Formula & Symmetry & Theory & Remark & Enthalpy of formation [eV atom⁻¹] \\
\hline
Nb2Pt2Se5Te3 & P3m1 & r2SCAN+rVV10 & - & -0.55 \\
monoclinic BaSiP$_2$O$_8$ & C2/m & DFT-LDA & doubtful: it includes the strain energy of another functional's geometry & -2.92 \\
orthorhombic Ru$_8$Ir$_4$AlTaTi$_2$ & Fmm2 & MACE-MPA-0 (machine-learned potential) & - & -0.35 \\
LiNaBi2Ti4O12 & Amm2 & GGA-PBEsol & doubtful: it relaxed to a cell whose proportions differ from the given one's by over 8% & -2.53 \\
orthorhombic Ti$_2$KF$_7$ & Cmmm & r2SCAN meta-GGA & - & -3.56 \\
HfTaS2Se2 & C2/m & PET-OMAD-S (machine-learned potential) & doubtful: it includes the strain energy of another functional's geometry & -1.18 \\
orthorhombic Ni$_5$Pt$_2$Mn & Cmmm & vdW-DF-C09 & doubtful: it includes the strain energy of another functional's geometry & -0.10 \\
monoclinic Bi$_3$La$_6$PS$_2$ & C2/m & r2SCAN meta-GGA & - & -1.73 \\
orthorhombic Bi$_2$CoLa$_4$ & Cmmm & HSE06 hybrid DFT & - & -0.65 \\
orthorhombic HfReSe$_4$ & Cmmm & GGA-PBEsol & - & -0.47 \\
cubic AlRh$_2$Nb & Fm$\bar{3}$m & PET-OMAD-S (machine-learned potential) & - & -0.65 \\
Co2Pt3Ni3 & Cm & r2SCAN meta-GGA & - & -0.03 \\
TaMo & C2/m & r2SCAN meta-GGA & - & -0.17 \\
orthorhombic ordered PbSe$_{0.5}$Te$_{0.5}$ & Imma & DFT-LDA & - & -0.46 \\
tetragonal ZnAg$_2$Ba$_2$O$_2$S$_2$ & I4/mmm & r2SCAN meta-GGA & - & -1.61 \\
Ti2Rh4Ni2B & I4/mmm & RPA@r2SCAN & doubtful: it includes the strain energy of another functional's geometry & -0.61 \\
orthorhombic Co$_3$Ba$_2$P$_3$ & Immm & MACE-MPA-0 (machine-learned potential) & - & -0.58 \\
monoclinic C$_5$H$_{10}$N$_2$Se$_2$ & C2/c & DFT-LDA & doubtful: it includes the strain energy of another functional's geometry & -0.10 \\
tetragonal InCd$_2$LiTe$_4$ & I$\bar{4}$2m & PBEsol+D3(BJ) & - & -0.40 \\
rhombohedral V$_2$S$_3$ & R$\bar{3}$c & r2SCAN meta-GGA & - & -1.06 \\
tetragonal Al$_3$CoRu$_4$ & P4/mmm & MACE-MPA-0 (machine-learned potential) & not the ground state & -0.43 \\
orthorhombic RuCaSi$_3$ & Cmmm & r2SCAN meta-GGA & - & -0.45 \\
PdAu5 & C2/m & GGA-PBEsol & - & -0.05 \\
Be2Si2P3Sb & C2 & HSE06 hybrid DFT & - & -0.28 \\